DFT results

[scalar-relativistic r2SCAN] single gas-phase pair of neutral Si and Cr atoms, most stable electronic state found, plus sign indicates excess positive charge on the Cr side: dipole moment (1.6 Å apart) = 1.43 D, dipole moment (1.8 Å apart) = 2.19 D, dipole moment (2 Å apart) = 2.81 D
[r2SCAN meta-GGA] Mg-substituted InAs (F-43m, 3.12% Mg occupancy on the In site, 5.6×10²⁰ cm⁻³), neutral dopants in a periodic supercell, undoped r2SCAN+rVV10 lattice parameters (remark: not checked against measurements): mean linear lattice strain if the cell were freed = -0.089 %, linear lattice strain per dopant density = -1.61 Å³, computed change in the band gap from the dopants' lattice strain alone = 0.015 eV